Computed values

Q: What does rev-vdW-DF2//r2SCAN+rVV10 give for bis(2,4-dimethylpentadienyl)ruthenium adsorbed on Mo(110) (clean surface) (1.12 nm² supercell) (remark: this method missed its lab check on desorption; the adsorbed molecule has a nearly broken bond)?
A: The molecular adsorption energy, E(surface + molecule) − E(surface) − E(molecule) is -4.20 eV.

Task: estimate the TASK result for an H interstitial near the interface of pseudomorphic Al₀.₂₅Ga₀.₇₅N with GaN(0001) (GaN side of interface 2, 2.5 Å in, N face (0001̄) against Al₀.₂₅Ga₀.₇₅N, bonds to 1 N when q = +1, to 3 Ga when q = -1) (remark: one site in one model; one charge is only metastable; the same calculation in HSE06 missed its lab check).
Answer: E_t − E_v (+1/0), GaN 3.38 eV

Q: What does PBEsol on rescaled r2SCAN geometries give for O trapped at a vacancy of Al in AuAl₂ (purple plague) in Fm3̄m, #225 (3-fold Al-coordinated O, one Au transferred from the Au to the Al sublattice, relative to the defect-free host, chemical potentials from gaseous O₂ and pure Al) (remark: not checked against measurements)?
A: The solution energy without ZPE correction is -0.87 eV and the energy of solution corrected for zero-point vibrations using r2SCAN frequencies is -0.84 eV.

Q: What does r²SCAN give for a Ga atom (bonded to 4 O; 2.72 Å from the defect) at interstitial H (charge -1; as H on metal; nearest metals In at 1.8 Å, Ga at 2.7 Å, Zn at 2.9 Å, Ga at 2.9 Å and In at 2.9 Å) in a-InGaZnO₄ (cooling rate 3 K/ps) (remark: such values missed their lab check; a learned potential made the glass; usually not the lowest form at this charge; includes a lasting rearrangement of the glass)?
A: The ⁷¹Ga NMR quadrupolar coupling parameter C_Q is 31.3 MHz and the η_Q is 0.12.

Task: estimate the r²SCAN result for the (Hᵢ + C_Si) complex in quartz (silica) in P3₂21, #154 (charge state -1, C1 symmetry).
Answer: length of the defect's C-H bond 1.091 Å and total spin magnetic moment 0 μB

Q: What does rev-vdW-DF2 give for CH₂CH* -> CH₂C* + H* on γ-TiAl(110) with Al termination?
A: The length of the breaking C-H bond in the transition state is 1.57 Å, the magnitude of the imaginary frequency at the transition state in the rigid-slab approximation is 924 cm-1, the net Bader charge of the adsorbate at the transition state is -2.31 e and the zero-point energy contribution to the forward activation barrier is -0.13 eV.

Task: estimate the RPBE ΔSCF on r2SCAN+rVV10 geometries result for an O atom (bonded to C, and to Si of the surface) of intact adsorbed EtCOOH on bare NiSi(010), in the setting Pnma, whose b is the shortest axis (coverage 0.89 per nm²) (remark: its lab check passed, but had no case like this; the thin slab distorts; the surface is metastable, as it has a lower form; at best metastable, as a reacted form is lower; a bond of the surface opens).
Answer: binding energy E_b of the oxygen 1s level with respect to the Fermi energy after calibration to one experimental line 531.34 eV

Q: What does HSE06 ΔSCF on r2SCAN+rVV10 geometries give for a surface O atom (bonded to 2 Hf, and to C of the adsorbate; 0.7 Å below the adsorbate-free surface's top heavy atom) beside intact adsorbed Mo(CO)6 on (1̄11)-oriented monoclinic HfO₂ after surface hydroxylation (2.3 × 10¹⁴ terminal and 2.3 × 10¹⁴ bridging OH groups/cm²) (areal coverage of 0.76 per square nanometer) (remark: its lab check passed, but had no case like this; a bond of the surface opens)?
A: The O 1s core-electron binding energy (CEBE) from the adsorbate-free substrate's vacuum level on a scale anchored to one measured line is 536.67 eV and the binding energy offset of the oxygen 1s photoemission peak from the substrate's own peak is 1.47 eV.

Q: What does PBE0-D3(BJ) give for the gas-phase reaction Rh(hfac)3 → Rh(hfac)2 + hfac (hfac: hexafluoroacetylacetonato)?
A: The Rh-O bond length to the leaving ligand in the reactant is 1.987 Å, the total bond order to the leaving ligand (Wiberg-Mayer analysis) is 0.84, the net Bader charge on the leaving group in the reactant is -0.52 e and the non-ZPE-corrected dissociation energy to fragments in their unrelaxed geometries is 436 kJ mol⁻¹.

Q: What does ωB97M-V//ωB97X-D3(BJ) give for gaseous SnCl(CO) (name: carbonylchlorotin) (remark: not checked against measurements)?
A: The adiabatic IE is 6.85 eV.

Task: estimate the DFT-LDA result for ML GeSe (structure type: SnS) (under +1% biaxial strain, relaxed from a polar initial structure) (remark: not checked against measurements).
Answer: σ_AC (2D stress along armchair, positive for tension) 0.58 N/m and zigzag-direction 2D stress (positive in tension) 0.84 N/m

Task: estimate the PBE0-D3(BJ)//ωB97X-D3(BJ) result for the gas-phase reaction Ru(C2H5)Cp(CO)2 + SiCl(OSiH3)3 → RuCpCl(CO)2 + Si(OSiH3)3(CH2CH3) (second reactant: a molecular model of a chloride; surface modeled: silica) (remark: not checked against measurements).
Answer: enthalpy change of the reaction at 298 K 0.0 kJ mol⁻¹

Task: estimate the optB88-vdW//rev-vdW-DF2 result for TiN(100), N/Ti-terminated: C₂H₄* → 2 CH₂* (remark: not checked against measurements).
Answer: reaction energy with each species adsorbed separately 2.01 eV

Q: What does r2SCAN+rVV10 give for EtSH adsorbed on bare Ir(111) (coverage 0.98 per nm², intact)?
A: The Bader net charge on the adsorbed molecule or its fragments is 0.23 e and the work function change upon adsorption is -1.16 eV.

Task: estimate the harmonic transition-state theory on r2SCAN+rVV10//rev-vdW-DF2 result for the reaction Ru(dmbd)(CO)3* → Ru(dmbd)(CO)2* + CO* on Ru(0001) precovered with 7.5 NH per nm² (1.59 nm² cell, dmbd: 2,3-dimethylbutadiene) (remark: the same calculation in rev-vdW-DF2 missed its lab check on clean surfaces' barriers; may be too fast, as any rise to the separated fragments isn't counted).
Answer: log10(k_1/s⁻¹), forward step, T = 200 °C 12.1, log10(k_1/s⁻¹), forward step, T = 300 °C 12.4, log10(k_1/s⁻¹), forward step, T = 400 °C 12.7 and log10 of the reactive uptake coefficient at 300 °C, excluding site blocking by the layer 0.0

Q: What does PBEsol on HSE06 geometries give for the (Oᵢ + As_Si) complex in 4H-silicon carbide (4H polytype, charge 0, spin 1/2, on the quasi-cubic site of Si, about C1 symmetry, nucleus: Si with 4 C at 1.88 to 1.89 Å, 2.73 Å from the atom with the most spin) (remark: this charge is never the stable one; probably depends on the cell's size; rough, as it's sensitive to the k-mesh; the isotropic part lacks core polarization)?
A: The isotropic HFCC of ²⁹Si is -31.0 MHz and the b(²⁹Si) (A∥ = a + 2b) is -1.60 MHz.

Q: What does ωB97M-V/SMD//B3LYP-D4 with 12 explicit outer waters plus a DLPNO-CCSD(T) correction found without them give for the reaction [Ru(H₂O)₆]²⁺ + C₅H₇O₂⁻ ⇌ [Ru(C₅H₇O₂)(H₂O)₄]⁺ + 2 H₂O in aqueous solution (ligand, in any protonation state: acetylacetonate) (remark: the same calculation in ωB97M-V/SMD missed its lab check; the method's mean absolute error on like measurements is 2.3 log units; a structure keeps a stray imaginary mode)?
A: The log10 of the stability constant at 25 °C is 13.8.

Task: estimate the HSE06-D3(BJ)//r2SCAN+rVV10 result for the reaction O-[C3H9Si]* + Hf(NMe2)4 → O-Hf(NMe2)3* + [C3H9Si]NMe2 (Hf(NMe2)4 = tetrakis(dimethylamido)hafnium) at a full inhibitor layer of (dimethylamino)trimethylsilane (bound by SiMe3(NMe2) + H* → SiC3H9* + C2H7N; 2.7 per nm²) on amorphous MoO3 with 4.1 OH per nm² (a model of molybdenum's native oxide) (1.46 nm² cell) (remark: not checked against measurements; its electronic state is in doubt; one patch of a glass that a learned potential made).
Answer: net reaction energy with reactants and products at infinite separation -0.92 eV

Task: estimate the ωB97X-D3(BJ) result for the TS of the SiHCl₂ + HCl abstraction channel in the gas-phase reaction of H atoms with SiHCl₃ (doublet PES).
Answer: imaginary frequency magnitude 171 cm-1, Si–H bond length (additional bond between the reactants) 1.61 Å, Mayer bond order for the additional inter-reactant Si-H bond 0.57, overall charge on the first reactant's atoms by Hirshfeld (stockholder) partitioning -0.04 e and net spin population on the first reactant fragment 0.72

Task: estimate the RPBE//r2SCAN+rVV10 result for the reaction AlI2* + F* → Al vacancy + AlFI2(g) at a top Al atom (originally bonded to 2 O and 2 F) on amorphous Al₂O₃ surface with an F coverage of 7.2 nm⁻² (1.11 nm² surface cell) (remark: not checked against measurements; a state may be metastable; one patch of a glass that a learned potential made; the surface is metastable, as it has a lower form).
Answer: ΔE_des of the etch product 1.38 eV

Q: What does r2SCAN+rVV10//rev-vdW-DF2 give for cyclo[CH(CH3)CH2CH2CH2CH2] adsorbed on Si-terminated ZrSi2(021) (axes c < a < b) (remark: the same calculation in rev-vdW-DF2 missed its lab check on binding energies)?
A: The harmonic Gibbs free energy of adsorption at 10 Pa and 200 °C is 0.72 eV, the harmonic Gibbs free energy of adsorption at 10 Pa and 300 °C is 0.97 eV and the harmonic Gibbs free energy of adsorption at 10 Pa and 400 °C is 1.21 eV.

Task: estimate the r2SCAN+rVV10 result for a surface Si atom (bonded to 3 Si, and to C of the adsorbate; 0.3 Å below the adsorbate-free surface's top heavy atom) beside reacted Si(OEt)4 (split into C6H15O3Si (on Si) and C2H5O (on Si)) on bare Si(100), with buckled dimers (p(2×2)) (coverage 0.85 per nm²) (remark: other products may be lower).
Answer: shortest Si-Si bond distance 2.34 Å, d_max(Si–Si) 2.41 Å and Si–C(ads) bond length 1.95 Å

Task: estimate the transition-state theory on HSE06-D3(BJ)//r2SCAN+rVV10 result for the reaction C6H6N* + H* → aniline at a full inhibitor layer of aniline (bound by aniline + OH* → C6H6N* + H2O; 2.3 per nm²) on hydroxylated (1̄11) surface of monoclinic ZrO₂, with 4.5 bridging OH groups per nm² (1.33 nm² supercell) (remark: r2SCAN+rVV10 missed its lab check on layers' densities and losses).
Answer: base-10 logarithm of the per-site net rate in s⁻¹ at 150 °C, assuming no competing reactions -3.5, base-10 logarithm of the per-site net rate in s⁻¹ at 250 °C, assuming no competing reactions 0.6, base-10 logarithm of the per-site net rate in s⁻¹ at 350 °C, assuming no competing reactions 3.3 and base-10 logarithm of the per-site net rate in s⁻¹ at 450 °C, assuming no competing reactions 5.3

Q: What does PBEsol on rescaled r2SCAN geometries give for N trapped at a vacancy of Rh in RhSi (rhodium silicide) in Pnma, #62 (3 Si and 1 Rh around N, counting Rh vacancy formation relative to pure Rh, N supplied by NH₃ with loss of H₂) (remark: not checked against measurements)?
A: The solution energy without ZPE correction is 3.99 eV and the energy of solution corrected for zero-point vibrations using r2SCAN frequencies is 3.59 eV.

Q: What does B2GP-PLYP-D3(BJ)//ωB97X-D3(BJ) give for the gas-phase ion-pair formation e⁻ + ZrCl3(NEtMe) → ZrCl3⁻ + NEtMe⁺ (rearranged) + e⁻ (remark: not checked against measurements; a ground state's spin is unsure; spin-contaminated)?
A: The minimum energy thermochemically required for the reaction at 0 K is 7.90 eV.

Task: estimate the HSE06 on r2SCAN+rVV10 geometries result for HfO₂ (Pca2₁) doped with Ce at 6.25% of the cation sublattice ((111) layer, 0% biaxial strain, one quasi-random Hf₃₀Ce₂O₆₄ structure, lowest polarization-inversion path found with no constraint on the path, 32 formula units).
Answer: calculated VBM–CBM gap (at the transition state) 3.93 eV

Q: What does r2SCAN+rVV10 give for a surface Ru atom (bonded to 6 Al and 4 Ru, and to C and Al of the adsorbate; 0.1 Å above the adsorbate-free surface's top heavy atom) beside reacted AlMe2(OiPr) (split into C4H10AlO (on Al and Ru) and CH3 (on Ru)) on clean RuAl(110) surface (areal coverage of 1.00 per square nanometer) (remark: other products may be lower)?
A: The shortest Ru–Al bond is 2.54 Å, the length of the longest ruthenium–aluminum bond is 2.73 Å, the shortest Ru-Ru bond distance is 2.81 Å, the d_max(Ru–Ru) is 3.12 Å, the Ru–C(ads) bond length is 2.19 Å and the Ru–Al(ads) bond length is 2.53 Å.

Task: estimate the rev-vdW-DF2 on r2SCAN+rVV10 geometries result for one Rh atom on free-standing graphene with a single C vacancy, at 6% biaxial tension (remark: not checked against measurements; leaving the opening costs more).
Answer: energy barrier for passing through the monolayer from the landing site 1.39 eV

Q: What does scalar-relativistic r2SCAN give for an isolated pair of neutral N and Sb atoms (lowest electronic state found, relative to the separate atoms) (remark: not checked against measurements)?
A: The interaction energy ΔE_int at 1.6 Å is -1.906 eV and the interaction energy ΔE_int at 1.8 Å is -3.298 eV.

Q: What does transition-state theory on ωB97M-V//r2SCAN+rVV10 give for the reaction C2F3O2* + H* → CHF3 + CO2* at a full inhibitor layer of CF3COOH (bound by CF3COOH + NH2* → C2O2F3* + NH3; 3.4 per nm²) on amorphous Si₃N₄ with surface densities of 4.3 NH₂ and 4.3 NH per nm² (1.16 nm² supercell) (remark: r2SCAN+rVV10 missed its lab check on layers' densities and losses; its edge-sharing tetrahedra may be unusually reactive; one patch of a glass that a learned potential made; the loss may only thin the layer; the slab has a lower form)?
A: The base-10 logarithm of the per-site net rate in s⁻¹ at 150 °C, assuming no competing reactions is -22.7, the base-10 logarithm of the per-site net rate in s⁻¹ at 250 °C, assuming no competing reactions is -15.8, the base-10 logarithm of the per-site net rate in s⁻¹ at 350 °C, assuming no competing reactions is -11.0 and the base-10 logarithm of the per-site net rate in s⁻¹ at 450 °C, assuming no competing reactions is -7.6.

Task: estimate the PBE0-D3(BJ) result for the gas-phase reaction Nb(NtBu)(OiPr)3 → Nb(NtBu)(OH)(OiPr)2 + propene.
Answer: modulus of the imaginary harmonic frequency of the transition structure 1622 cm-1, C-H distance of the breaking bond at the TS 1.272 Å, O-C distance of the breaking bond at the TS 2.085 Å and r‡(O···H), forming 1.413 Å

Q: What does RPBE//rev-vdW-DF2 give for the cyclo-C(CH₂CH₃)CH₂CH₂CH₂CH adsorption structure on Rh(211) (remark: the same calculation in rev-vdW-DF2 missed its lab check)?
A: The E_ads (negative if bound) is -0.46 eV and the formation energy referenced to gas-phase CH₄ and H₂ is 6.34 eV.